Simulation summary

Crystal; Symmetry; Case; Theory; Remark; Surface energy σ [J/m2]; observed
(0001)-oriented trigonal Ru2Ir surface; P-3m1, #164; d_slab = 13.2 Å; PBEsol; -; 3.22; -
(11-20)-oriented trigonal ordered Sc0.5In0.5N surface; P3m1, #156; d_slab = 3.6 Å; PBE; -; 1.25; -
(110)-oriented tetragonal IrCuAl2 surface; P4/mmm, #123; d_slab = 6.3 Å; PET-MAD-S 1.6 (machine-learned potential); -; 1.71; -
(001)-oriented monoclinic InGaO3 surface; -; d_slab = 11.8 Å; PBEsol+D3; doubtful: it includes the strain energy of another functional's geometry; 1.73; -
(100)-oriented tetragonal KCdSb surface; P4/nmm, #129; d_slab = 14.4 Å; MACE-MPA-0 (machine-learned potential); -; 0.37; -
(001)-oriented orthorhombic MnFe2 surface; Fmmm, #69; d_slab = 17.8 Å; PBEsol; -; 2.91; -
(0001)-oriented dhcp copper surface; -; d_slab = 10.3 Å; PBEsol; -; 1.61; Cu (Fm-3m): mean surface energy = 1.67 J/m²
(110)-oriented tetragonal Co2PdNi2 surface; I4mm, #107; d_slab = 7.1 Å; r2SCAN; doubtful: it includes the strain energy of another functional's geometry; 2.06; -
(010)-oriented orthorhombic Fe5Co surface; Cmmm, #65; d_slab = 6.0 Å; MEAM (force field); -; 2.37; -
(11-20)-oriented rhombohedral Pb3CdS4 surface; R-3m, #166; d_slab = 6.1 Å; PBEsol; -; 0.52; -
(10-10)-oriented epsilon-tantalum(III) nitride surface; P-62m, #189; d_slab = 7.5 Å; PBEsol; -; 2.98; -
(001)-oriented tetragonal TaNb2C3 surface; I4/mmm, #139; d_slab = 6.7 Å; PBE; -; 1.49; -